Relaxed structures from a DFT study of Ti(CH3)Cl3 adsorbed on Si-terminated C54-TiSi2(111) precovered with 8.8 Si per nm²

They can include metastable forms and reference structures, such as a clean host or a free molecule. Learned potentials proposed many of the starting structures, and made any amorphous part.

A slab (CCl3H3Si60Ti25), relaxed in rev-vdW-DF2 with the first 30 atoms held:
92
Lattice="11.8869 0 0 -3.2621 11.4608 0 0 0 27.5" pbc="T T F"
Si 0.07 2.651 6
Si 6.014 2.651 6
Si 2.945 6.471 6
Si 8.889 6.471 6
Si -0.123 10.292 6
Si 5.82 10.292 6
Si 3.042 1.896 6.934
Si 8.986 1.896 6.934
Si -0.026 5.716 6.934
Si 5.917 5.716 6.934
Si 2.849 9.536 6.934
Si 8.792 9.536 6.934
Ti 5.072 0.384 7.256
Ti 11.016 0.384 7.256
Ti 2.004 4.204 7.256
Ti 7.947 4.204 7.256
Ti -1.065 8.024 7.256
Ti 4.879 8.024 7.256
Ti -0.968 3.448 8.19
Ti 4.975 3.448 8.19
Ti 1.907 7.269 8.19
Ti 7.85 7.269 8.19
Ti -1.162 11.089 8.19
Ti 4.782 11.089 8.19
Si 1.062 1.936 8.512
Si 7.005 1.936 8.512
Si 3.937 5.757 8.512
Si 9.88 5.757 8.512
Si 0.868 9.577 8.512
Si 6.812 9.577 8.512
Si 4.018 1.183 9.427
Si 9.959 1.184 9.425
Si 0.951 5.003 9.431
Si 6.893 5.004 9.427
Si -2.121 8.826 9.428
Si 3.821 8.825 9.428
Si 2.918 3.441 9.703
Si 8.857 3.442 9.701
Si -0.155 7.262 9.701
Si 5.789 7.261 9.704
Si 2.721 11.082 9.701
Si 8.665 11.083 9.7
Si -0.039 2.651 10.685
Si 5.903 2.653 10.686
Si 2.833 6.474 10.701
Si 8.777 6.474 10.687
Si -0.233 10.299 10.68
Si 5.71 10.293 10.682
Ti 2.026 1.166 10.99
Ti 7.968 1.158 10.987
Ti -1.048 4.975 10.988
Ti 4.901 4.977 10.988
Ti 1.831 8.804 10.996
Ti 7.777 8.802 10.996
Ti 4.932 0.382 11.929
Ti 10.873 0.38 11.926
Ti 1.858 4.206 11.933
Ti 7.808 4.205 11.935
Ti -1.212 8.034 11.928
Ti 4.736 8.022 11.935
Si 3.924 2.743 12.186
Si 9.867 2.734 12.166
Si 0.83 6.57 12.166
Si 6.799 6.561 12.18
Si -2.208 10.396 12.166
Si 3.732 10.384 12.173
Si 0.958 1.893 13.21
Si 6.897 1.877 13.198
Si 3.874 5.712 13.212
Si 9.784 5.722 13.207
Si 0.754 9.531 13.206
Si 6.699 9.527 13.202
Si -0.218 4.222 13.541
Si 2.872 0.429 13.575
Si 8.814 0.421 13.569
Si 5.746 4.223 13.583
Si 2.67 8.075 13.571
Si 8.622 8.067 13.589
Si 10.741 1.954 14.341
Si 1.754 5.775 14.293
Si 7.683 5.782 14.348
Si -1.348 9.61 14.331
Si 4.603 9.605 14.349
Si 4.808 1.958 14.36
Cl 2.143 3.444 16.309
Cl -0.415 7.031 16.329
Ti 1.038 5.365 16.9
H 10.799 3.81 17.035
C -0.464 4.268 17.821
H -0.004 3.484 18.439
H -1.073 4.946 18.436
Cl 2.329 6.265 18.429

A slab (CCl3H3Si60Ti25), relaxed in rev-vdW-DF2 with the first 30 atoms held:
92
Lattice="11.8869 0 0 -3.2621 11.4608 0 0 0 27.5" pbc="T T F"
Si 0.07 2.651 6
Si 6.014 2.651 6
Si 2.945 6.471 6
Si 8.889 6.471 6
Si -0.123 10.292 6
Si 5.82 10.292 6
Si 3.042 1.896 6.934
Si 8.986 1.896 6.934
Si -0.026 5.716 6.934
Si 5.917 5.716 6.934
Si 2.849 9.536 6.934
Si 8.792 9.536 6.934
Ti 5.072 0.384 7.256
Ti 11.016 0.384 7.256
Ti 2.004 4.204 7.256
Ti 7.947 4.204 7.256
Ti -1.065 8.024 7.256
Ti 4.879 8.024 7.256
Ti -0.968 3.448 8.19
Ti 4.975 3.448 8.19
Ti 1.907 7.269 8.19
Ti 7.85 7.269 8.19
Ti -1.162 11.089 8.19
Ti 4.782 11.089 8.19
Si 1.062 1.936 8.512
Si 7.005 1.936 8.512
Si 3.937 5.757 8.512
Si 9.88 5.757 8.512
Si 0.868 9.577 8.512
Si 6.812 9.577 8.512
Si 4.014 1.185 9.427
Si 9.96 1.185 9.428
Si 0.949 5.004 9.427
Si 6.889 5.005 9.424
Si -2.118 8.824 9.431
Si 3.824 8.825 9.427
Si 2.915 3.442 9.701
Si 8.858 3.442 9.697
Si -0.15 7.262 9.705
Si 5.788 7.262 9.701
Si 2.72 11.081 9.705
Si 8.664 11.082 9.702
Si -0.038 2.659 10.679
Si 5.903 2.653 10.682
Si 2.834 6.473 10.687
Si 8.781 6.471 10.683
Si -0.236 10.293 10.703
Si 5.709 10.295 10.686
Ti 2.026 1.163 10.996
Ti 7.97 1.161 10.995
Ti -1.041 4.986 10.99
Ti 4.899 4.978 10.987
Ti 1.833 8.797 10.99
Ti 7.771 8.794 10.989
Ti 4.929 0.382 11.937
Ti 10.87 0.394 11.931
Ti 1.863 4.202 11.928
Ti 7.805 4.199 11.921
Ti -1.212 8.025 11.936
Ti 4.741 8.025 11.937
Si 3.925 2.745 12.172
Si 9.873 2.756 12.161
Si 0.856 6.564 12.187
Si 6.801 6.552 12.16
Si -2.237 10.389 12.17
Si 3.732 10.382 12.181
Si 0.948 1.893 13.204
Si 6.893 1.889 13.2
Si 3.829 5.694 13.197
Si 9.773 5.708 13.212
Si 0.81 9.533 13.216
Si 6.715 9.546 13.205
Si 8.594 8.039 13.542
Si 2.863 0.434 13.572
Si 8.814 0.426 13.592
Si -0.196 4.25 13.577
Si 5.752 4.244 13.572
Si 2.679 8.041 13.584
Si 4.798 1.966 14.346
Si 10.729 1.972 14.322
Si 7.669 5.771 14.336
Si -1.308 9.604 14.303
Si 4.617 9.601 14.349
Si 1.742 5.776 14.36
Cl -0.95 7.243 16.299
Cl 8.628 11.065 16.399
Ti -2.34 9.011 16.771
Cl 7.733 7.894 17.384
H -0.426 10.108 18.066
C -1.31 9.574 18.46
H -0.992 8.692 19.033
H -1.919 10.252 19.073

A slab (CCl3H3Si60Ti25), relaxed in rev-vdW-DF2 with the first 30 atoms held:
92
Lattice="11.8869 0 0 -3.2621 11.4608 0 0 0 27.5" pbc="T T F"
Si 0.07 2.651 6
Si 6.014 2.651 6
Si 2.945 6.471 6
Si 8.889 6.471 6
Si -0.123 10.292 6
Si 5.82 10.292 6
Si 3.042 1.896 6.934
Si 8.986 1.896 6.934
Si -0.026 5.716 6.934
Si 5.917 5.716 6.934
Si 2.849 9.536 6.934
Si 8.792 9.536 6.934
Ti 5.072 0.384 7.256
Ti 11.016 0.384 7.256
Ti 2.004 4.204 7.256
Ti 7.947 4.204 7.256
Ti -1.065 8.024 7.256
Ti 4.879 8.024 7.256
Ti -0.968 3.448 8.19
Ti 4.975 3.448 8.19
Ti 1.907 7.269 8.19
Ti 7.85 7.269 8.19
Ti -1.162 11.089 8.19
Ti 4.782 11.089 8.19
Si 1.062 1.936 8.512
Si 7.005 1.936 8.512
Si 3.937 5.757 8.512
Si 9.88 5.757 8.512
Si 0.868 9.577 8.512
Si 6.812 9.577 8.512
Si 4.018 1.184 9.428
Si 9.963 1.183 9.431
Si 0.945 5.005 9.428
Si 6.891 5.005 9.428
Si -2.119 8.824 9.427
Si 3.821 8.825 9.424
Si 2.914 3.44 9.705
Si 8.857 3.442 9.703
Si -0.154 7.262 9.701
Si 5.789 7.262 9.697
Si 2.719 11.083 9.701
Si 8.668 11.083 9.705
Si -0.043 2.652 10.703
Si 5.903 2.654 10.687
Si 2.834 6.473 10.682
Si 8.781 6.479 10.679
Si -0.234 10.293 10.687
Si 5.712 10.291 10.683
Ti 2.027 1.156 10.99
Ti 7.964 1.154 10.99
Ti -1.043 4.983 10.996
Ti 4.901 4.981 10.995
Ti 1.831 8.799 10.987
Ti 7.777 8.807 10.989
Ti 4.935 0.385 11.937
Ti 10.868 0.384 11.936
Ti 1.861 4.202 11.937
Ti 7.801 4.215 11.93
Ti -1.205 8.022 11.928
Ti 4.736 8.02 11.921
Si 3.925 2.741 12.182
Si 9.843 2.748 12.171
Si 0.857 6.565 12.173
Si 6.804 6.577 12.16
Si -2.213 10.384 12.188
Si 3.733 10.372 12.161
Si 1.004 1.892 13.217
Si 6.909 1.905 13.205
Si 3.824 5.708 13.2
Si 9.767 5.714 13.204
Si 0.76 9.514 13.197
Si 6.703 9.528 13.211
Si 8.789 0.399 13.543
Si 2.874 0.401 13.584
Si 5.746 4.247 13.591
Si -0.206 4.254 13.571
Si 2.683 8.064 13.572
Si 8.623 8.071 13.575
Si 10.772 1.962 14.302
Si 1.729 5.786 14.347
Si 7.66 5.793 14.322
Si 4.599 9.591 14.337
Si 4.811 1.962 14.351
Si -1.327 9.596 14.361
Cl 7.857 11.057 16.298
Cl 8.815 3.421 16.385
Ti 9.725 1.363 16.762
Cl 7.902 0.249 17.361
H -0.262 2.461 18.079
C 10.739 1.92 18.461
H 11.055 1.037 19.033
H 10.122 2.593 19.072

A slab (CCl3H3Si60Ti25), relaxed in rev-vdW-DF2 with the first 30 atoms held:
92
Lattice="11.8869 0 0 -3.2621 11.4608 0 0 0 27.5" pbc="T T F"
Si 0.07 2.651 6
Si 6.014 2.651 6
Si 2.945 6.471 6
Si 8.889 6.471 6
Si -0.123 10.292 6
Si 5.82 10.292 6
Si 3.042 1.896 6.934
Si 8.986 1.896 6.934
Si -0.026 5.716 6.934
Si 5.917 5.716 6.934
Si 2.849 9.536 6.934
Si 8.792 9.536 6.934
Ti 5.072 0.384 7.256
Ti 11.016 0.384 7.256
Ti 2.004 4.204 7.256
Ti 7.947 4.204 7.256
Ti -1.065 8.024 7.256
Ti 4.879 8.024 7.256
Ti -0.968 3.448 8.19
Ti 4.975 3.448 8.19
Ti 1.907 7.269 8.19
Ti 7.85 7.269 8.19
Ti -1.162 11.089 8.19
Ti 4.782 11.089 8.19
Si 1.062 1.936 8.512
Si 7.005 1.936 8.512
Si 3.937 5.757 8.512
Si 9.88 5.757 8.512
Si 0.868 9.577 8.512
Si 6.812 9.577 8.512
Si 4.019 1.183 9.431
Si 9.961 1.184 9.427
Si 0.947 5.006 9.428
Si 6.889 5.005 9.427
Si -2.122 8.824 9.425
Si 3.824 8.824 9.427
Si 2.913 3.442 9.701
Si 8.858 3.441 9.704
Si -0.153 7.262 9.7
Si 5.79 7.262 9.701
Si 2.725 11.082 9.704
Si 8.663 11.082 9.701
Si -0.041 2.654 10.687
Si 5.902 2.653 10.701
Si 2.836 6.479 10.68
Si 8.778 6.473 10.682
Si -0.233 10.291 10.685
Si 5.709 10.293 10.686
Ti 2.021 1.154 10.988
Ti 7.97 1.156 10.989
Ti -1.041 4.981 10.997
Ti 4.9 4.984 10.995
Ti 1.833 8.806 10.99
Ti 7.774 8.798 10.987
Ti 4.926 0.385 11.934
Ti 10.877 0.385 11.935
Ti 1.856 4.214 11.929
Ti 7.805 4.202 11.935
Ti -1.208 8.02 11.926
Ti 4.739 8.023 11.929
Si 9.868 2.741 12.181
Si 3.898 2.75 12.166
Si 0.861 6.576 12.167
Si 6.801 6.564 12.173
Si -2.213 10.374 12.166
Si 3.73 10.384 12.186
Si 0.966 1.902 13.207
Si 6.944 1.892 13.213
Si 3.823 5.709 13.205
Si 9.768 5.706 13.203
Si 0.765 9.532 13.21
Si 6.703 9.518 13.198
Si 2.848 0.399 13.54
Si 8.816 0.403 13.583
Si -0.197 4.247 13.59
Si 5.74 4.254 13.57
Si 2.678 8.068 13.575
Si 8.621 8.061 13.569
Si 4.823 1.95 14.29
Si 10.752 1.962 14.348
Si 1.722 5.789 14.333
Si 7.671 5.784 14.348
Si -1.339 9.593 14.341
Si 4.614 9.599 14.359
Cl 2.657 3.206 16.326
Cl 1.946 11.076 16.311
Ti 4.11 1.541 16.899
H 1.971 0.001 17.047
C 2.604 0.454 17.828
H 2.006 1.137 18.449
Cl 5.405 2.443 18.422
H -0.198 11.126 18.441

A slab (CCl3H3Si60Ti25), relaxed in rev-vdW-DF2 with the first 30 atoms held:
92
Lattice="11.8869 0 0 -3.2621 11.4608 0 0 0 27.5" pbc="T T F"
Si 0.07 2.651 6
Si 6.014 2.651 6
Si 2.945 6.471 6
Si 8.889 6.471 6
Si -0.123 10.292 6
Si 5.82 10.292 6
Si 3.042 1.896 6.934
Si 8.986 1.896 6.934
Si -0.026 5.716 6.934
Si 5.917 5.716 6.934
Si 2.849 9.536 6.934
Si 8.792 9.536 6.934
Ti 5.072 0.384 7.256
Ti 11.016 0.384 7.256
Ti 2.004 4.204 7.256
Ti 7.947 4.204 7.256
Ti -1.065 8.024 7.256
Ti 4.879 8.024 7.256
Ti -0.968 3.448 8.19
Ti 4.975 3.448 8.19
Ti 1.907 7.269 8.19
Ti 7.85 7.269 8.19
Ti -1.162 11.089 8.19
Ti 4.782 11.089 8.19
Si 1.062 1.936 8.512
Si 7.005 1.936 8.512
Si 3.937 5.757 8.512
Si 9.88 5.757 8.512
Si 0.868 9.577 8.512
Si 6.812 9.577 8.512
Si 4.015 1.185 9.428
Si 9.959 1.184 9.428
Si 0.949 5.003 9.428
Si 6.891 5.003 9.427
Si -2.119 8.823 9.43
Si 3.825 8.825 9.427
Si 2.914 3.442 9.703
Si 8.859 3.441 9.701
Si -0.151 7.26 9.702
Si 5.788 7.261 9.7
Si 2.721 11.082 9.703
Si 8.663 11.081 9.702
Si -0.039 2.655 10.683
Si 5.904 2.655 10.681
Si 2.834 6.474 10.686
Si 8.779 6.471 10.682
Si -0.234 10.294 10.699
Si 5.709 10.295 10.686
Ti 2.025 1.161 10.993
Ti 7.968 1.161 10.995
Ti -1.043 4.982 10.989
Ti 4.897 4.98 10.988
Ti 1.832 8.798 10.986
Ti 7.769 8.794 10.984
Ti 4.936 0.387 11.932
Ti 10.87 0.389 11.931
Ti 1.862 4.204 11.933
Ti 7.805 4.202 11.929
Ti -1.208 8.023 11.933
Ti 4.742 8.027 11.932
Si 3.927 2.746 12.172
Si 9.87 2.748 12.173
Si 0.854 6.564 12.181
Si 6.8 6.557 12.167
Si -2.237 10.384 12.169
Si 3.731 10.381 12.177
Si 0.953 1.883 13.205
Si 6.893 1.89 13.204
Si 3.831 5.709 13.202
Si 9.774 5.712 13.202
Si 0.786 9.535 13.195
Si 6.717 9.543 13.206
Si 8.607 8.058 13.542
Si 2.872 0.43 13.561
Si 8.812 0.426 13.583
Si -0.203 4.242 13.572
Si 5.743 4.243 13.567
Si 2.678 8.061 13.574
Si 4.794 1.966 14.348
Si 10.742 1.963 14.343
Si 7.674 5.782 14.34
Si -1.326 9.593 14.312
Si 4.613 9.604 14.346
Si 1.736 5.78 14.35
H -0.658 7.363 15.98
Cl 8.565 10.752 16.627
H 9.56 7.314 16.654
C -1.292 7.658 16.831
Cl 0.575 10.694 16.935
Ti -1.406 9.714 17.194
H -0.911 7.187 17.751
Cl -1.655 9.557 19.384
